Computed values

When a (110) film of Co2GaAl (about 8 Å thick, with Hf for the outermost Al) is calculated with DFT (r2SCAN), the density of states N(E) averaged over approximately EF ± 0.2 eV is 0.438 states/eV per atom.

When the (1 1 0) surface of nickel boride Ni3B (I-4) (11.8 Å thick film) is calculated with r²SCAN+rVV10, the density of states N(E) averaged over approximately EF ± 0.2 eV is 0.755 states/eV per atom.

We ran hybrid DFT (HSE06) on the W-Co compound WCo8 (I4/mmm) and found that its density of states N(E) averaged over approximately EF ± 0.2 eV is 0.457 states/eV per atom, its spin polarisation of the electronic states near the Fermi level is -2.61 % and its maximum spin magnetic moment on a single atom is 1.799 μ_B.

We ran DFT (PBEsol) on the Mg-La-Co compound MgLa2Co2 (C2/m) (remark: doubtful: it relaxed to a cell whose proportions differ from the given one's by over 8%) and found that its density of states N(E) averaged over approximately EF ± 0.2 eV is 0.795 states/eV per atom.

When the (100) surface of ZrAu3 (Pmmn) (4.8 Å film) is calculated with HISS+SOC (remark: doubtful), the density of states N(E) averaged over approximately EF ± 0.2 eV is 0.475 states/eV per atom.

When the (1 0 0) surface of Mo-Pt-Ni compound MoPtNi2 (I4/mmm) (3.7 Å thick film) is calculated with mBEEF, the density of states N(E) averaged over approximately EF ± 0.2 eV is 1.432 states/eV per atom.

We ran HSE12s on the (1 1 0) surface of Ta-Ni-Al compound TaNi4Al5 (P4/mmm) (4.0 Å thick film) (remark: doubtful) and found that its density of states N(E) averaged over approximately EF ± 0.2 eV is 0.416 states/eV per atom.

We ran DFT (r2SCAN) on the (10-11) surface of Eu2O2S (P-3m1) (5.9 Å film) and found that its density of states N(E) averaged over approximately EF ± 0.2 eV is 0.599 states/eV per atom, its spin polarisation of the electronic states near the Fermi level is 99.88 % and its maximum spin magnetic moment on a single atom is 6.167 μ_B.